Simulation summary

Pb$_2$Hg$_2$SeTe$_3$ [Cm, No. 8], ε = +2.4% along [010], all other strain components zero by PBE → mean nearest-neighbour distance 2.862 Å, min. Hg–1NN distance 2.736 Å, distance from mercury to the furthest atom in its first coordination sphere 2.940 Å
V$_2$Ti$_2$S$_7$Se [P3m1, No. 156], at the lattice parameters of V$_2$Sn$_2$S$_7$Se by PBE+D3(BJ) → mean nearest-neighbour distance 2.437 Å, mean bond length between the Ti site and its 6 nearest neighbours 2.446 Å
Mg$_6$WTeO$_{12}$ [R$\bar{3}$, No. 148], at the lattice parameters of Mg$_6$TeSeO$_{12}$ by r²SCAN → mean nearest-neighbour distance 1.935 Å, mean bond length between the W site and its 6 nearest neighbours 1.918 Å
δ′-Ti$_2$N [I4$_1$/amd, No. 141], ε$_{biax}$ = -1.5% in the (100) plane, all other strains zero by PBEsol → mean nearest-neighbour distance 2.020 Å, min. N–1NN distance 2.019 Å, distance from nitrogen to the furthest atom in its first coordination sphere 2.061 Å
In$_3$GaP$_4$ [Cm, No. 8], at the lattice parameters of In$_3$GaAs$_4$ by PBEsol → mean nearest-neighbour distance 2.540 Å, mean bond length between the P site and its 4 nearest neighbours 2.592 Å
ZnCo2Se4 [Fd-3m], on the lattice of ZnMn2Se4 by PBE → mean nearest-neighbour distance 2.514 Å, mean bond length between the Co site and its 6 nearest neighbours 2.490 Å
SrCuSb [P6$_3$/mmc, No. 194], ε = +2% along [0001], all other strain components zero by r²SCAN → mean nearest-neighbour distance 2.889 Å, min. Sb–1NN distance 2.606 Å, distance from antimony to the furthest atom in its first coordination sphere 2.606 Å
Ba$_3$SnO$_4$, ultrathin sheet by PBE → mean nearest-neighbour distance 2.367 Å, separation of the outermost nuclei along the surface normal 2.886 Å, unit cell dimension a 5.264 Å, b lattice parameter 5.501 Å, mean bond length between the Ba site and its 5 nearest neighbours 2.690 Å
GeTiO$_4$ [P6$_3$mc, No. 186], at the lattice parameters of GeSiO$_4$ by r²SCAN → mean nearest-neighbour distance 1.640 Å, mean bond length between the Ti site and its 4 nearest neighbours 1.688 Å
calcite-type InBO3 [R-3c], -1.5% biaxial strain in the (0001) plane, other dimensions held by PBEsol → mean nearest-neighbour distance 1.529 Å, min. B–1NN distance 1.375 Å, distance from boron to the furthest atom in its first coordination sphere 1.375 Å
Au$_2$AgIn [Pmm2, No. 25], shear strain of +1.2% between the [001] and [100] directions by PBEsol → mean nearest-neighbour distance 2.869 Å, min. Ag–1NN distance 2.867 Å, distance from silver to the furthest atom in its first coordination sphere 2.959 Å
MoCr$_2$Ge$_6$ [C222, No. 21], at the lattice parameters of MoCr$_2$Si$_6$ by PBE → mean nearest-neighbour distance 2.484 Å, mean bond length between the Ge site and its 10 nearest neighbours 2.559 Å